{"formula": "am-Al2O3 with a surface OH concentration of 7.2 per nm²", "case": "Al atom (bonded to C and 2 Cl, and to O of the surface) of intact adsorbed AlMeCl2, adsorbed at a surface density of 0.90 × 10¹⁴ per cm²", "xc": "HSE06 ΔSCF on r²SCAN+rVV10 geometries", "remark": "its lab check passed, but had no case like this; one small patch, and a learned potential made the glass; the surface is metastable, as it has a lower form; its calibration, in a metal, may not carry over", "Al 2p3/2 BE (vs. E_vac of the adsorbate-free surface, one-point calibration to experiment) [eV]": 79.51}
{"formula": "bare NiAl(110) surface", "case": "surface Al atom (bonded to 6 Ni and 4 Al, and to Br of the adsorbate; 0.1 Å below the adsorbate-free surface's top heavy atom; one of 2 alike) beside reacted Br2 (split into 2 × Br (on Al and Ni)), adsorbed at a surface density of 1.08 × 10¹⁴ per cm²", "xc": "PBEsol ΔSCF on r²SCAN+rVV10 geometries", "remark": "its lab check passed, but had no case like this; its calibration, in a metal, may not carry over; other products may be lower", "Fermi-referenced Al 2p3/2 XPS binding energy calibrated to a single measured peak [eV]": 72.82}
{"formula": "bare RuAl(110) surface", "case": "surface Al atom (bonded to 6 Ru and 3 Al, and to 2 Si of the adsorbate; level with the adsorbate-free surface's top heavy atom) beside reacted trisilylamine (split into H4NSi3 (on Al and Ru) and 5 × H (on Ru)), adsorbed at a surface density of 1.00 × 10¹⁴ per cm²", "xc": "r²SCAN ΔSCF on r²SCAN+rVV10 geometries", "remark": "its lab check passed, but had no case like this; its calibration, in a metal, may not carry over; other products may be lower", "Fermi-referenced Al 2p3/2 XPS binding energy calibrated to a single measured peak [eV]": 72.20}
{"formula": "AlN(0001), with three F for every four top Al atoms", "case": "Al atom (in AlCl2; bonded to 2 Cl, and to 2 F of the surface) of reacted AlCl3 (split into AlCl2 (on Al and F) and Cl (on Al)), coverage 1.00 per nm²", "xc": "HSE06 ΔSCF on r²SCAN+rVV10 geometries", "remark": "its lab check passed, but had no case like this; the slab has an unscreened polarization field; the slab's own field lowers the top's lines by roughly 0.55 eV against the substrate's; its calibration, in a metal, may not carry over; other products may be lower", "Al 2p3/2 BE (vs. E_vac of the adsorbate-free surface, one-point calibration to experiment) [eV]": 82.59}
{"formula": "Si3N4(0001) (β phase, NH2: 6.0 nm⁻², NH: 6.0 nm⁻²)", "case": "Al atom (bonded to 3 Cl, and to N of the surface) of intact adsorbed AlCl3, adsorbed at a surface density of 0.67 × 10¹⁴ per cm²", "xc": "r²SCAN ΔSCF on r²SCAN+rVV10 geometries", "remark": "its lab check passed, but had no case like this; its calibration, in a metal, may not carry over", "Al 2p3/2 BE (vs. E_vac of the adsorbate-free surface, one-point calibration to experiment) [eV]": 78.93}
{"formula": "non-crystalline SiO2 carrying 4.1 Si-CH3 terminations per nm² of surface", "case": "Al atom (in C4H10Al; bonded to 2 C, and to O of the surface) of reacted AlEt3 (split into C4H10Al (on O) and C2H5 (on Si)), adsorbed at a surface density of 0.69 × 10¹⁴ per cm²", "xc": "HSE06 ΔSCF on r²SCAN+rVV10 geometries", "remark": "its lab check passed, but had no case like this; one small patch, and a learned potential made the glass; its calibration, in a metal, may not carry over; other products may be lower", "Al 2p3/2 BE (vs. E_vac of the adsorbate-free surface, one-point calibration to experiment) [eV]": 79.13}